With DFT (PBEsol), we obtain for wurtzite Al0.67Sc0.33N with Mg on 4.17% of the cation sites and Si on 4.17% of the cation sites (stress-free, one quasi-random Al28Sc16Si2Mg2N48 cell, single domain) (remark: not checked against measurements) an elastic stiffness coefficient c11 (Voigt notation) of 289 GPa, an elastic stiffness coefficient c12 (Voigt notation) of 144 GPa, an elastic stiffness coefficient c13 (Voigt notation) of 131 GPa, an elastic stiffness coefficient c33 (Voigt notation) of 181 GPa and an elastic stiffness coefficient c44 (Voigt notation) of 94 GPa. Calculations on wurtzite AlN with La on 4.17% of the cation sites (stress-free, one quasi-random Al46La2N48 cell, single domain) with r2SCAN+rVV10 (remark: not checked against measurements) yield an elastic stiffness coefficient c11 (Voigt notation) of 370 GPa, an elastic stiffness coefficient c12 (Voigt notation) of 138 GPa, an elastic stiffness coefficient c13 (Voigt notation) of 108 GPa, an elastic stiffness coefficient c33 (Voigt notation) of 359 GPa and an elastic stiffness coefficient c44 (Voigt notation) of 108 GPa. With DFT (r2SCAN), we obtain for wurtzite ZnO with Mg on 33.3% of the cation sites ((0001) film at +2% biaxial strain, one quasi-random Zn32Mg16O48 cell, single domain) (remark: not checked against measurements) an elastic stiffness coefficient c11 (Voigt notation) of 199 GPa, an elastic stiffness coefficient c12 (Voigt notation) of 110 GPa, an elastic stiffness coefficient c13 (Voigt notation) of 102 GPa, an elastic stiffness coefficient c33 (Voigt notation) of 149 GPa and an elastic stiffness coefficient c44 (Voigt notation) of 50 GPa. With DFT (PBEsol), we obtain for Mg and Si co-doped wurtzite GaN (8.33% and 8.33% of cation sites, respectively) ((0001) film, -2% biaxial strain, one Ga$_{40}$Mg$_4$Si$_4$N$_{48}$ SQS, single-domain) (remark: not checked against measurements) an elastic stiffness coefficient c11 (Voigt notation) of 365 GPa, an elastic stiffness coefficient c12 (Voigt notation) of 154 GPa, an elastic stiffness coefficient c13 (Voigt notation) of 101 GPa, an elastic stiffness coefficient c33 (Voigt notation) of 401 GPa and an elastic stiffness coefficient c44 (Voigt notation) of 84 GPa. Calculations on wz-GaN with a cation-site Lu concentration of 25% (zero pressure, one Ga$_{36}$Lu$_{12}$N$_{48}$ SQS, single-domain state) with r2SCAN+rVV10 (remark: not checked against measurements) yield an elastic stiffness coefficient c11 (Voigt notation) of 281 GPa, an elastic stiffness coefficient c12 (Voigt notation) of 136 GPa, an elastic stiffness coefficient c13 (Voigt notation) of 119 GPa, an elastic stiffness coefficient c33 (Voigt notation) of 260 GPa and an elastic stiffness coefficient c44 (Voigt notation) of 76 GPa. Calculations on wurtzite AlN with B on 16.7% of the cation sites, with the dopants confined to every second basal plane (stress-free, Al40B8N48 cell, single domain) with r2SCAN+rVV10 (remark: not checked against measurements) yield an elastic stiffness coefficient c11 (Voigt notation) of 399 GPa, an elastic stiffness coefficient c12 (Voigt notation) of 136 GPa, an elastic stiffness coefficient c13 (Voigt notation) of 115 GPa, an elastic stiffness coefficient c33 (Voigt notation) of 411 GPa and an elastic stiffness coefficient c44 (Voigt notation) of 129 GPa. Calculations on polar orthorhombic (Pca21) Hf0.5Zr0.5O2 with Ti on 12.5% of the cation sites ((111) film at 0% biaxial strain, one quasi-random Hf14Zr14Ti4O64 cell, single domain, axis 1 the long one and 3 along the polarization as counted from fluorite) with r2SCAN+rVV10 (remark: not checked against measurements) yield an elastic stiffness coefficient c11 (Voigt notation) of 295 GPa, an elastic stiffness coefficient c22 (Voigt notation) of 378 GPa, an elastic stiffness coefficient c33 (Voigt notation) of 368 GPa, an elastic stiffness coefficient c23 (Voigt notation) of 110 GPa, an elastic stiffness coefficient c13 (Voigt notation) of 65 GPa and an elastic stiffness coefficient c12 (Voigt notation) of 103 GPa. With DFT (r2SCAN), we obtain for polar orthorhombic (Pca21) Hf0.25Zr0.75O2 with Ge on 6.25% of the cation sites (stress-free, one quasi-random Zr23Hf7Ge2O64 cell, single domain, axis 1 the long one and 3 along the polarization as counted from fluorite) (remark: not checked against measurements) an elastic stiffness coefficient c11 (Voigt notation) of 280 GPa, an elastic stiffness coefficient c22 (Voigt notation) of 376 GPa, an elastic stiffness coefficient c33 (Voigt notation) of 382 GPa, an elastic stiffness coefficient c23 (Voigt notation) of 131 GPa, an elastic stiffness coefficient c13 (Voigt notation) of 83 GPa and an elastic stiffness coefficient c12 (Voigt notation) of 110 GPa. Calculations on wz-GaN with a cation-site Sc concentration of 29.2% (zero pressure, one Ga$_{34}$Sc$_{14}$N$_{48}$ SQS, single-domain state) with DFT (LDA) (remark: not checked against measurements) yield an elastic stiffness coefficient c11 (Voigt notation) of 296 GPa, an elastic stiffness coefficient c12 (Voigt notation) of 147 GPa, an elastic stiffness coefficient c13 (Voigt notation) of 128 GPa, an elastic stiffness coefficient c33 (Voigt notation) of 256 GPa and an elastic stiffness coefficient c44 (Voigt notation) of 77 GPa. Calculations on polar orthorhombic ZrO$_2$ (space group 29) with cation-site Lu at 6.25% and compensating O vacancies on 1.56% of the O sublattice ((001)-oriented film, ε = 0% (biaxial), one Zr$_{30}$Lu$_2$O$_{63}$ special quasirandom structure, monodomain, x1 along the long cell axis, x3 along P referenced to fluorite) with r2SCAN+rVV10 (remark: not checked against measurements) yield an elastic stiffness coefficient c11 (Voigt notation) of 362 GPa, an elastic stiffness coefficient c22 (Voigt notation) of 377 GPa, an elastic stiffness coefficient c33 (Voigt notation) of 373 GPa, an elastic stiffness coefficient c23 (Voigt notation) of 127 GPa, an elastic stiffness coefficient c13 (Voigt notation) of 113 GPa and an elastic stiffness coefficient c12 (Voigt notation) of 147 GPa. With DFT (LDA), we obtain for polar orthorhombic HfO$_2$ (space group 29) with cation-site La at 6.25% and compensating O vacancies on 1.56% of the O sublattice ((001)-oriented film, ε = -2% (biaxial), one Hf$_{30}$La$_2$O$_{63}$ special quasirandom structure, monodomain, x1 along the long cell axis, x3 along P referenced to fluorite) (remark: not checked against measurements) an elastic stiffness coefficient c11 (Voigt notation) of 439 GPa, an elastic stiffness coefficient c22 (Voigt notation) of 379 GPa, an elastic stiffness coefficient c33 (Voigt notation) of 411 GPa, an elastic stiffness coefficient c23 (Voigt notation) of 151 GPa, an elastic stiffness coefficient c13 (Voigt notation) of 153 GPa and an elastic stiffness coefficient c12 (Voigt notation) of 193 GPa. With DFT (PBEsol), we obtain for Zn and W co-doped wurtzite GaN (12.5% and 4.17% of cation sites, respectively) (zero pressure, one Ga$_{40}$Zn$_6$W$_2$N$_{48}$ SQS, single-domain state) (remark: not checked against measurements) an elastic stiffness coefficient c11 (Voigt notation) of 312 GPa, an elastic stiffness coefficient c12 (Voigt notation) of 125 GPa, an elastic stiffness coefficient c13 (Voigt notation) of 94 GPa, an elastic stiffness coefficient c33 (Voigt notation) of 328 GPa and an elastic stiffness coefficient c44 (Voigt notation) of 80 GPa. With hybrid DFT (HSE06), we obtain for wurtzite Al0.83Sc0.17N with In on 12.5% of the cation sites (stress-free, one quasi-random Al34Sc8In6N48 cell, single domain) (remark: not checked against measurements) an elastic stiffness coefficient c11 (Voigt notation) of 327 GPa, an elastic stiffness coefficient c12 (Voigt notation) of 140 GPa, an elastic stiffness coefficient c13 (Voigt notation) of 121 GPa, an elastic stiffness coefficient c33 (Voigt notation) of 280 GPa and an elastic stiffness coefficient c44 (Voigt notation) of 98 GPa. Calculations on Ce-substituted Pca2₁ Hf$_{0.5}$Zr$_{0.5}$O$_2$, 6.25% of cation sites ((001)-oriented film, ε = +2% (biaxial), one Hf$_{15}$Zr$_{15}$Ce$_2$O$_{64}$ special quasirandom structure, monodomain, x1 along the long cell axis, x3 along P referenced to fluorite) with DFT (r2SCAN) (remark: not checked against measurements) yield an elastic stiffness coefficient c11 (Voigt notation) of 201 GPa, an elastic stiffness coefficient c22 (Voigt notation) of 359 GPa, an elastic stiffness coefficient c33 (Voigt notation) of 349 GPa, an elastic stiffness coefficient c23 (Voigt notation) of 109 GPa, an elastic stiffness coefficient c13 (Voigt notation) of 56 GPa and an elastic stiffness coefficient c12 (Voigt notation) of 59 GPa. Calculations on polar orthorhombic ZrO$_2$ (space group 29) with cation-site Mg at 3.12% and compensating O vacancies on 1.56% of the O sublattice ((111)-oriented film, ε = -3% (biaxial), one Zr$_{31}$MgO$_{63}$ special quasirandom structure, monodomain, x1 along the long cell axis, x3 along P referenced to fluorite) with r2SCAN+rVV10 (remark: not checked against measurements) yield an elastic stiffness coefficient c11 (Voigt notation) of 421 GPa, an elastic stiffness coefficient c22 (Voigt notation) of 394 GPa, an elastic stiffness coefficient c33 (Voigt notation) of 364 GPa, an elastic stiffness coefficient c23 (Voigt notation) of 131 GPa, an elastic stiffness coefficient c13 (Voigt notation) of 138 GPa and an elastic stiffness coefficient c12 (Voigt notation) of 181 GPa. With DFT (LDA), we obtain for Mg and Hf co-doped wurtzite GaN (8.33% and 8.33% of cation sites, respectively) (zero pressure, one Ga$_{40}$Mg$_4$Hf$_4$N$_{48}$ SQS, single-domain state) (remark: not checked against measurements) an elastic stiffness coefficient c11 (Voigt notation) of 324 GPa, an elastic stiffness coefficient c12 (Voigt notation) of 138 GPa, an elastic stiffness coefficient c13 (Voigt notation) of 110 GPa, an elastic stiffness coefficient c33 (Voigt notation) of 325 GPa and an elastic stiffness coefficient c44 (Voigt notation) of 85 GPa.